First-principles data

With vdW-DF3-opt2, we obtain for orthorhombic NbTa3B4 in Pmm2 an E_form of -0.82 eV/atom.
With LDA, we obtain for Ti2FePt in P4/mmm an E_form of -0.68 eV/atom.
With r²SCAN, we obtain for TaWO5 in C2/c (remark: doubtful: it includes the strain energy of another functional's geometry) an E_form of -2.50 eV/atom.
With GGA-PBEsol, we obtain for rhombohedral AgVS2 in R3m an E_form of -0.59 eV/atom.
With GGA-PBEsol, we obtain for orthorhombic PbPtO3 in Cmcm an E_form of -0.85 eV/atom.
Calculations on monoclinic Cu5Pb in C2/m with WC (remark: doubtful: it includes the strain energy of another functional's geometry) yield an E_form of 0.20 eV/atom.
Calculations on Li8Ag in I4/mmm with AM05 yield an E_form of -0.04 eV/atom.
With HSE, we obtain for tetragonal BaCdBiF in P4/nmm an E_form of -1.88 eV/atom.
With PET-MAD-S 1.6 (machine-learned potential), we obtain for orthorhombic La3RuGa in Fmmm an E_form of -0.44 eV/atom.
Calculations on Hf2Ni6B in Fm-3m with GGA-PBEsol yield an E_form of -0.47 eV/atom.
Calculations on Cs2H2Te in C2/c with PET-OMat-S (machine-learned potential) yield an E_form of -0.65 eV/atom.
With mBEEF, we obtain for rhombohedral Cd3Pb4S3Se4 in R3m (remark: doubtful: it includes the strain energy of another functional's geometry) an E_form of -0.51 eV/atom.